{"formula": "HFeO2", "sg": "Pmn21", "case": "+1.6% biaxial strain in the (001) plane", "xc": "DFT-PBEsol", "remark": "doubtful", "min. H–1NN distance [Å]": 1.066, "longest H–X distance (X = first-shell neighbor) [Å]": 1.066}